Simulation summary

[r²SCAN] Al3NiY10 (P63/mmc, #194), (10-11) slab, terminated by 2 Y over 2 Y and 3 Y: work function = 2.91 eV
[r²SCAN] Dy2Mo3Si4 (P21/c), (001) surface, ending in Mo over Dy: work function = 3.51 eV
[r²SCAN] RuBi6O12 (P-1, #2), (1 -1 0) slab, terminated by Bi over O: work function = 4.46 eV
[r²SCAN] DyPd2Si2 (I4/mmm), (001) surface, ending in Si over 2 Pd: work function = 4.60 eV
[r²SCAN] GaCr2V (Ama2, #40), (0 1 1) slab, terminated by a half layer of V over Cr2Ga: work function = 3.95 eV
[r²SCAN] NiTmC2 (Amm2, #38), (1 1 1) slab, terminated by C over C and Tm: work function = 3.54 eV
[r²SCAN] NiSi3P4 (I-42m, #121), (1 0 2) slab, terminated by NiSi3P4 over NiSi3P4: work function = 4.81 eV
[r2SCAN+rVV10] Y3SbTe2 (Immm, #71), (0 1 1) slab, terminated by Te over Y and Te: work function = 4.09 eV
[r²SCAN] ZnAg2Sr5 (I4/mcm, #140), (1 1 0) slab, terminated by Ag over 2 Sr: work function = 2.88 eV
[r²SCAN] W2Rh3Zn (P4/mmm), (100) surface, ending in 3 Rh over W2Zn: work function = 4.08 eV
[r²SCAN] In2AuPd (P-3m1, #164), (0001) slab, terminated by Au over In: work function = 4.67 eV
[r²SCAN] Mn4CrV3 (P4/mmm, #123), (1 0 0) slab, terminated by 4 Mn over V3Cr: work function = 3.69 eV
[r²SCAN] VTi3C2 (Imma, #74), (1 1 0) slab, terminated by a half layer of C over Ti: work function = 3.91 eV
[r²SCAN] SnMg7 (I4/mmm, #139), (0 0 1) slab, terminated by 2 Mg over 2 Mg and 2 Mg: work function = 3.84 eV
[r²SCAN] Pt2YSi (Pnma, #62), (1 0 1) slab, terminated by Y over Y and Pt2Si: work function = 3.05 eV
[r²SCAN] Tm2NiSn6 (Cmmm), (110) surface, ending in Sn over Ni: work function = 4.45 eV
[r²SCAN] CaPd2P2 (I4/mmm), (001) surface, ending in 2 Pd over P: work function = 4.25 eV
[r²SCAN] C15 Pt2Ca (Fd-3m, #227), (1 0 0) slab, terminated by a half layer of Ca over 2 Pt: work function = 3.49 eV
[r²SCAN] eta-Fe2C, (1 0 1) slab, terminated by Fe over C: work function = 4.27 eV
[r²SCAN] Ru3W (Pmm2, #25), (0 1 1) slab, terminated by Ru over Ru and W: work function = 4.45 eV
[r²SCAN] Pt2PdCaO6 (Cmmm, #65), (0 0 1) slab, terminated by a half layer of Pt2O2 over CaPdO4: work function = 6.17 eV
[r²SCAN] VNb3O8 (Cm, #8), (1 0 0) slab, terminated by a half layer of O over Nb: work function = 3.87 eV
[r²SCAN] SnCuNi2 (Fm-3m, #225), (1 1 1) slab, terminated by Cu over Ni: work function = 4.37 eV
[r²SCAN] Al4FeMn (P4/mmm, #123), (1 0 0) slab, terminated by MnAl2 over FeAl2: work function = 3.83 eV
[r²SCAN] UIrGa5 (P4/mmm), (001) surface, ending in UGa over 2 Ga: work function = 3.30 eV
[r²SCAN] Zn3Hf3N (Fd-3m, #227), (1 0 0) slab, terminated by a half layer of Hf over Hf: work function = 3.54 eV
[r²SCAN] Al3ZnCa2 (Cm, #8), (0 0 1) slab, terminated by CaAl over Al: work function = 3.10 eV
[r²SCAN] Al3IrLa3Si2 (P-62m, #189), (10-10) slab, terminated by La over Si: work function = 2.57 eV
[r²SCAN] ZnPt2PdMg2Sc2 (P-4m2, #115), (1 1 2) slab, terminated by ZnPt2PdMg2Sc2 over ZnPt2PdMg2Sc2: work function = 3.85 eV
[r²SCAN] Ru4BaSb12 (Im-3, #204), (1 0 0) slab, terminated by 4 Sb over 4 Ru: work function = 4.62 eV
[r²SCAN] Pd2RuTa (P4/mmm, #123), (1 0 0) slab, terminated by TaPd over RuPd: work function = 4.52 eV
[r²SCAN] VCo3 (Pm-3m), (110) surface, ending in half a plane of Co over VCo: work function = 4.62 eV